a-InGaZnO<sub>4</sub>, O atom (bonded to 2 In and 1 Zn; 3.20 Å from the defect) at an O vacancy (charge +2; the missing O was bonded to 2 In, 1 Ga and 1 Zn; nearest metals Zn at 2.5 Å, In at 2.5 Å, Ga at 2.7 Å, In at 2.8 Å and Zn at 3.1 Å) by DFT-r2SCAN (remark: such values missed their lab check; a learned potential made the glass) → electric quadrupole coupling constant C_Q of the O-17 nucleus 5.47 MHz, quadrupole asymmetry parameter η 0.54
gas-phase dissociation CH2FCH=CH2 → allyl + F, parent molecule: 3-fluoropropene, allyl: allyl radical by r2SCAN-D4//ωB97X-D3(BJ) (remark: not checked against measurements) → ΔE<sub>diss</sub>(0 K) 3.92 eV
one Sb atom on free-standing pristine monolayer 1H-MoS2, at the transition state for passing through by r2SCAN+rVV10 → perpendicular distance from the mid-plane of the sheet 0.29 Å, Sb Bader charge 0.75 e, Hirshfeld magnetic moment of Sb 0.04 μ_B, total spin magnetic moment 1 μ_B, r<sub>min</sub>(Sb–S) 2.35 Å, r<sub>min</sub>(Sb–Mo) 2.49 Å
180° polarization domain wall on the (100) plane of orthorhombic HfO<sub>2</sub> (space group No. 29, Pca2_1), with the tetragonal pattern reversed and the polar layers in register, at +2% biaxial strain across the polar axis by r2SCAN+rVV10 (remark: not checked against measurements) → calculated energy gap (of a single domain, on the supercell's k-mesh) 4.97 eV, calculated energy gap (with the walls, on the supercell's k-mesh) 4.83 eV, VBM energy measured from the VBM of a single domain 0.02 eV, conduction band offset relative to a single domain -0.12 eV
amorphous In-Zn mixed oxide with a molar In-to-Zn ratio of 1:5, O vacancy holding one H (charge 0; as H on metal; the missing O was bonded to 1 In and 2 Zn; nearest metals In at 1.7 Å, Zn at 2.2 Å, Zn at 2.5 Å, Zn at 2.6 Å and Zn at 3.1 Å) by HSE06 on r2SCAN geometries (remark: not checked against measurements; a learned potential made the glass; this form is never the stable one in HSE06) → root-mean-square width of the entire electron spin resonance spectrum arising from indium, gallium and hydrogen hyperfine interactions 477.6 mT, root-mean-square width of the entire electron spin resonance spectrum arising from indium, gallium and hydrogen hyperfine interactions (neglecting the nucleus that broadens it most) 2.1 mT, spin-density participation ratio normalised to a cell of about 150 atoms 0.035
CaMgPb (Pnma), r2SCAN structure, axes b < a < c by DFT-PBEsol (remark: its Fermi surface is small, so slight doping could change this greatly) → Sharvin conductance per unit area through the (001) plane 0.0546 ×10¹⁵ S/m², Sharvin conductance per unit area through the (100) plane 0.0364 ×10¹⁵ S/m², Sharvin conductance per unit area through the (010) plane 0.0496 ×10¹⁵ S/m², Sharvin conductance per unit area through the (110) plane 0.0475 ×10¹⁵ S/m², Sharvin conductance per unit area through the (101) plane 0.0490 ×10¹⁵ S/m², Sharvin conductance per unit area through the (011) plane 0.0498 ×10¹⁵ S/m²
electron-impact dissociative attachment of ClO<sub>2</sub> gas forming ClO and O⁻ by CCSD(T)//ωB97X-D3(BJ) (remark: not checked against measurements) → E<sub>th</sub> (thermochemical, 0 K) 1.03 eV
3R-stacked bilayer WSe<sub>2</sub> (AbA BcB), ε<sub>xx</sub> = ε<sub>yy</sub> = +1%, atomic planes listed from the bottom, A/B/C for anions and a/b/c for cations by r2SCAN+rVV10 (remark: not checked against measurements) → E<sub>v</sub>(Γ) vs. top-surface vacuum level -5.191 eV, contribution of layer 1 from the bottom to the valence band maximum 46 %, contribution of layer 2 from the bottom to the valence band maximum 54 %, energy of the conduction band bottom at K with the top-side vacuum level set to zero -3.877 eV, projected weight of the lowest-energy conduction band state on layer 1 from the bottom 100 %, projected weight of the lowest-energy conduction band state on layer 2 from the bottom 0.00 %
amorphous Si<sub>3</sub>N<sub>4</sub> surface with 4.3 NH<sub>2</sub> nm⁻² and 4.3 NH nm⁻², reaction [C5H7O2]* + Hf(MeCp)2Me(OMe) → Me* + [C5H7O2]Hf(MeCp)2(OMe) (Hf(MeCp)2Me(OMe) = methoxo(methyl)bis(methylcyclopentadienyl)hafnium) at a full inhibitor layer of acetylacetone (enol) (bound by Hacac + NH2* → C5H7O2* + NH3; 3.4 per nm²), 1.16 nm² supercell by r2SCAN+rVV10 (remark: not checked against measurements; from a constrained structure, not a true saddle; its edge-sharing tetrahedra may be unusually reactive; one patch of a glass that a learned potential made; the slab has a lower form) → saddle-point energy relative to the isolated reactants 5.14 eV, activation barrier relative to the adsorbed state 5.94 eV
the reaction AlF2I* → AlF2* + I* on Al-terminated Al3Ti(110) by harmonic transition-state theory on optB88-vdW//rev-vdW-DF2 (remark: the same calculation in rev-vdW-DF2 missed its lab check on barriers) → log₁₀ of the forward rate constant k<sub>f</sub> (s⁻¹) at 200 °C 9.9, log₁₀ of the forward rate constant k<sub>f</sub> (s⁻¹) at 300 °C 10.4, log₁₀ of the forward rate constant k<sub>f</sub> (s⁻¹) at 400 °C 10.8, log10 of the site-normalized backward rate constant in s⁻¹ at unit coverages, 300 °C 11.9, log₁₀ of the surface reaction probability per collision from the gas phase at 300 °C 0.0
gas-phase reaction Al(C2H5)2(CH3O) → AlH(C2H5)2 + HCHO by r2SCAN-D4//PBE0-D3(BJ) (remark: not checked against measurements) → reaction enthalpy at 298 K 233.3 kJ/mol
gaseous SnMe3(SiH3), name: trimethyl(silyl)tin by ωB97X-D3(BJ) → Hirshfeld charge of the tin atom 0.41 e, Hirshfeld charge on each CH3 ligand -0.12 e, summed Hirshfeld charge of the atoms in the silyl ligand -0.06 e
low-density amorphous SiO<sub>2</sub>, one HF molecule, at rest in the lowest-energy site of one cell, centered 2.65 Å from the nearest atom of the pristine glass, shortest contact H–O 1.71 Å by r2SCAN+rVV10 (remark: the glass is a bond-switching model) → q<sub>Bader</sub>(molecule) -0.04 e, separation of the bonded atoms in the molecule 0.950 Å, maximum host-atom displacement 0.07 Å, host strain energy 0.06 eV
pseudomorphic Ta on a MoS<sub>2</sub> monolayer by DFT-PBEsol (remark: the same calculation in r2SCAN+rVV10 missed its lab check on wetting) → differential formation energy per atom of monolayer 1, unstrained bulk metal reference (wetting if negative) 1.81 eV, formation energy per atom of monolayer 2 relative to the unstrained bulk metal -0.02 eV, formation energy per atom of monolayer 3 relative to the unstrained bulk metal 0.12 eV, change in surface free energy from the first ML at 0 K, with the metal chemical potential set to the bulk metal 3.39 J m-2, energy released per atom on forming the first monolayer from free gas-phase atoms (positive if exothermic) 7.13 eV
peracetic acid (PAA) oxidation of the Si–Si bond of the Si model cluster SiH<sub>2</sub>F–SiH<sub>3</sub> in aqueous solution, with 3 extra water molecules treated explicitly, 1 mol L⁻¹ etchant, oxidation via a multistep mechanism by ωB97M-V/SMD//B3LYP-D4 (remark: this method missed its lab check) → gas-phase electronic component of the free-energy barrier at 25 °C 95.9 kJ/mol, continuum solvation contribution to the Gibbs energy of activation at 25 °C -72.3 kJ/mol, ΔZPE‡ at 25 °C 1.4 kJ/mol, thermal enthalpy component of the free energy barrier at 25 °C -1.1 kJ/mol, contribution of the entropy of activation to ΔG‡ at 25 °C (−TΔS‡) 52.3 kJ/mol
bare Mo(110), H2O adsorbed on a full inhibitor layer of bis(dimethylamino)dimethylsilane (bound by SiMe2(NMe2)2 → SiC6H17N2* + ½ H2; 2.0 per nm²), 1.54 nm² cell, gas at 10 Pa by transition-state theory on rev-vdW-DF2//r2SCAN+rVV10 (remark: r2SCAN+rVV10 missed its lab check on layers' densities and losses; includes a rearrangement of the surface) → base-10 logarithm of the equilibrium fractional coverage of the intact adsorbate at 250 °C, without reactions -10.9
*CHOH → *COH + *H on TaSi<sub>2</sub>(10-12) (Si-terminated) by harmonic transition-state theory on r2SCAN+rVV10//rev-vdW-DF2 (remark: the same calculation in rev-vdW-DF2 missed its lab check on barriers; the surface itself rearranges) → log₁₀ of the forward rate constant k<sub>f</sub> (s⁻¹) at 200 °C 6.3, log₁₀ of the forward rate constant k<sub>f</sub> (s⁻¹) at 300 °C 7.6, log₁₀ of the forward rate constant k<sub>f</sub> (s⁻¹) at 400 °C 8.5, log10 of the site-normalized backward rate constant in s⁻¹ at unit coverages, 300 °C 6.3
Ni(acac)2 adsorbed on Al/Ni-terminated NiAl(110), acac: acetylacetonate by rev-vdW-DF2 (remark: this method missed its lab check) → adsorption energy E<sub>ads</sub> (negative = bound) -1.77 eV, formation energy w.r.t. Ni(s) + CH<sub>4</sub>(g) + H<sub>2</sub>O(g) + H<sub>2</sub>(g) 9.38 eV
wurtzite GaN (P63mc), Mn on Ga's site next to a vacancy of Ga, net spin 1 μB at charge +2 and 2 μB at charge +1 by r2SCAN + one-dimensional multiphonon theory with HSE06 coupling (remark: the spin is unsure; may be a broken-symmetry spin state; such values missed their lab check badly, and real capture can be far faster) → σ<sub>p</sub> (direct multiphonon, 300 K, q = +1) 1.1e-19 cm²
cyclo[CCCH<sub>2</sub>CHCCHCH<sub>2</sub>CH]_ads → cyclo[CCCH<sub>2</sub>CHCCCH<sub>2</sub>CH]_ads + H_ads at the iridium (111) surface by harmonic transition-state theory on rev-vdW-DF2 (remark: this method missed its lab check on barriers) → log₁₀ of the forward rate constant k<sub>f</sub> (s⁻¹) at 200 °C 7.7, log₁₀ of the forward rate constant k<sub>f</sub> (s⁻¹) at 300 °C 8.6, log₁₀ of the forward rate constant k<sub>f</sub> (s⁻¹) at 400 °C 9.3, log10 of the site-normalized backward rate constant in s⁻¹ at unit coverages, 300 °C 6.6
orthorhombic Pca2_1 ZrO<sub>2</sub> with Y and Ga on 3.12% and 3.12% of the cation sites and compensating V_O on 1.56% of the O sites, zero stress, one Zr<sub>30</sub>YGaO<sub>63</sub> special quasirandom structure (SQS) by r2SCAN+rVV10 → mean Z* of Y 4.02 e, mean Z* of Zr 5.34 e, mean Z* of Ga 3.44 e, mean Z* of O -2.66 e
3C-silicon carbide (F-43m), Te<sub>C</sub> center, 1 × 10²⁰ cm⁻³ defects in the +1 charge state, 1 unpaired electron each, excluding scattering by free carriers by r2SCAN + T-matrix and Boltzmann transport (remark: this method missed its lab check on dopants that give free carriers; leaves out scattering by the defect's spin or reorientation; may not be converged in the phonon mesh) → phonon thermal conductivity at room temperature with the defect's mass mismatch but unchanged force constants 190 W/m·K
excess Cu atom in non-crystalline Ti<sub>42</sub>C<sub>17</sub>N<sub>41</sub>, relaxed from the largest voids, site-averaged by DFT-r2SCAN (remark: this method missed its lab check; a learned potential made the glass; single hops understate the barrier to diffusion) → smallest single-jump activation barrier 0.80 eV, E<sub>sol</sub> at the saddle point of the easiest hop, referenced to bulk Cu 1.45 eV
amorphous In-Ga-Zn oxide (In:Ga:Zn = 2:2:1), Ga atom (neighbours O at 1.85, 1.88, 1.91 and 2.01 Å; H at 1.63 Å; nearest metal In at 2.98 Å; 1.63 Å from the defect) at interstitial H (charge -1; as H on metal; nearest metals Ga at 1.6 Å, In at 1.9 Å, Ga at 2.7 Å, Zn at 3.1 Å and Ga at 3.2 Å) by LAK on r2SCAN geometries (remark: such values missed their lab check; a learned potential made the glass; usually not the lowest form at this charge) → ⁷¹Ga quadrupolar coupling constant C_Q -17.1 MHz, quadrupole asymmetry parameter η 0.08
aqueous cleavage of the Si-F bond of Si(OSiH3)(OH)2-F (a cluster model of fluorinated SiO2) by OH⁻, associative pathway, 3 additional explicit waters, etchant concentration 1 mol/L by DLPNO-CCSD(T)/CBS//B3LYP-D4 plus ωB97M-V/SMD solvation (remark: this method missed its lab check) → Gibbs free energy barrier at 25 °C (largest rise from the reactants or any preceding minimum) 55.7 kJ/mol, log10 of the pseudo-first-order Eyring rate constant per bond in s⁻¹ at 25 °C and 1 mol/L etchant 3.0
the transition state of the gas-phase ligand exchange MoH2Cp2 + Al(CH3)2Cl → MoHCp2Cl + AlH(CH3)2, singlet path by ωB97X-D3(BJ) → interatomic distance R(Al-H) of the incipient bond 1.63 Å, MBO of the forming Al–H bond 0.70
bare (100) surface of TiN, ordered monolayer of the phosphonic acid C6H7O3P (R-PO(OH)2 → RPO3H* + ½ H2, R = phenyl), 3.2 molecules/nm², 2 per cell by r2SCAN+rVV10 on rev-vdW-DF2 geometries (remark: not checked against measurements) → energy of reaction per attached molecule starting from the unfunctionalised substrate and the gas (negative if downhill) -3.62 eV, work function of the surface without the monolayer 2.79 eV
unsupported 8-cation-layer ZrO<sub>2</sub> (001) slab cleaved from the monoclinic P21/c phase, lattice relaxed parallel to the surface, original as-cut areas, both faces bare by PBEsol on r2SCAN+rVV10 geometries (remark: not checked against measurements) → surface formation energy (mean of both faces) 1.40 J m-2, energy above the bulk monoclinic (P21/c) polymorph 294.1 meV per cation, magnitude of the vacuum-level offset between the two faces 0.00 eV
reaction Ru(PhEt)(chd)* → Ru(PhEt)* + chd* on Ru(0001) precovered with 5.0 H per nm², 1.59 nm² cell, PhEt: ethylbenzene, chd: 1,3-cyclohexadiene by harmonic transition-state theory on r2SCAN+rVV10//rev-vdW-DF2 (remark: the same calculation in rev-vdW-DF2 missed its lab check on clean surfaces' barriers; the search may have missed a lower arrangement of the layer; no saddle, and the path may rise further; may be too fast, as any rise to the separated fragments isn't counted) → log₁₀ of the forward rate constant k<sub>f</sub> (s⁻¹) at 200 °C -19.8, log₁₀ of the forward rate constant k<sub>f</sub> (s⁻¹) at 300 °C -14.2, log₁₀ of the forward rate constant k<sub>f</sub> (s⁻¹) at 400 °C -10.2, base-10 logarithm of the reaction probability per incident gas molecule at 300 °C, if not blocked by the layer -11.9
gas-phase reaction SnCl3(OEt) → SnCl3(OH) + C2H4 by CCSD(T)//PBE0-D3(BJ) (remark: not checked against measurements) → reaction enthalpy at 298 K 55.8 kJ/mol
amorphous In-Ga mixed oxide with a molar In-to-Ga ratio of 1:5, O atom (bonded to 1 In and 2 Ga; 2.53 Å from the defect) at an O vacancy holding two H (charge 0; as two H on metals; the missing O was bonded to 3 Ga; nearest metals Ga at 2.0 Å, Ga at 2.0 Å, Ga at 2.5 Å, Ga at 3.2 Å and Ga at 3.6 Å) by HSE06 on r2SCAN geometries (remark: such values missed their lab check; a learned potential made the glass) → electric quadrupole coupling constant C_Q of the O-17 nucleus 6.27 MHz
Ag (Fm-3m), (557) surface, unreconstructed, vicinal to (111) by r2SCAN+rVV10 on rescaled PBEsol geometries (remark: not checked against measurements) → vacuum work function 4.38 eV [experimental value: Ag (Fm-3m): work function = 4.74 eV]